First-principles data

formula  space group  case  functional  remark  E_surf [J/m²]
orthorhombic AuAgPdZr  Pmn2₁, no. 31  (100) face  r2SCAN meta-GGA  -  1.42
monoclinic Al₂BaTe₄  P2/m, no. 10  (101̄) face  r2SCAN+rVV10  -  0.50
monoclinic B₈SbAs₅P₂  Pm, no. 6  (001) face  r2SCAN meta-GGA  -  1.26
rhombohedral Ag₆TeO₈  R3̄, no. 148  (31̄2̄1) face  r2SCAN meta-GGA  -  0.62
monoclinic ThTl₂Te₃  C2/m, no. 12  (001) face, same orientation, cut at a different position  r2SCAN meta-GGA  may be polar  0.51
GdAg11GaAs3Se16  Cm  (010) surface  r2SCAN meta-GGA  perhaps lowered by a distortion  0.29
orthorhombic InBF₄  Pnma, no. 62  (210) face  r2SCAN+rVV10  perhaps lowered by a distortion  0.16
monoclinic AlNi₁₀V₃  C2/m, no. 12  (112) face  r2SCAN meta-GGA  -  2.36